(1 0 0)-oriented SrMg₂O₃ surface (Immm), 5.0 Å thick film
functional: HSE06
ionization energy: 4.92 eV

ZrVMn₄ (F4̄3m), neutral vanadium-on-zirconium antisite defect, pure-element reservoirs, 24-atom supercell
functional: LDA
remark: doubtful: it includes the strain energy of another functional's geometry
formation energy: 1.59 eV

BiSb₂GaTe₆ (Cm), two-dimensional crystal, 3L
functional: r2SCAN+D3(BJ)-ATM
cleavage energy: 0.27 J/m2

(0 1 0)-oriented NaO surface (Immm), 12.1 Å thick film
functional: HSEsol
calculated smallest direct gap: 3.001 eV

hexagonal NbB₂, substitutional yttrium on the niobium site, 1 out of 8
functional: r2SCAN
density of states within about 0.4 eV of the Fermi level: 0.310 states/eV per atom

chalcopyrite MgGeAs₂
functional: HSE06
volume: 24.6 Å³/atom

(1 0 0)-oriented HfTi₂C surface (Cmmm), 9.2 Å thick film
functional: BLYP
work function: 3.15 eV

(112̄0)-oriented BeZn₃Se₄ surface (R3m), 3.9 Å thick film
functional: HSE06
calculated smallest direct gap: 3.743 eV